{"compound": "Pt_4 adsorbed on the (2×2) O(hcp)/Ru(0001) surface at 0.25 ML O coverage", "system": "most stable configuration found, no reaction with the surface", "method": "DFT-PBEsol", "remark": "the same calculation in r2SCAN+rVV10 missed its lab check; a larger cell may hold a lower, longer shape; rests on an intact structure that is metastable against reacting with the surface", "binding energy per atom relative to isolated adatoms (positive = bound) [eV]": 0.39, "dissociation energy for loss of one atom as an isolated adatom [eV]": 0.44, "energy per atom relative to the bulk metal [eV]": 0.89, "dissociation energy into adsorbed 2-atom and 2-atom clusters [eV]": 0.82}
{"compound": "InGaZnO4 (amorphous, low density, 4.75 g/cm³)", "system": "In atom (bonded to 4 O at 1.99 to 2.14 Å), defect-free quenched configuration #7", "method": "r2SCAN with semicore states", "remark": "such values missed their lab check, which had only other elements; a learned potential made the glass", "¹¹⁵In NMR quadrupolar coupling parameter C_Q [MHz]": -389}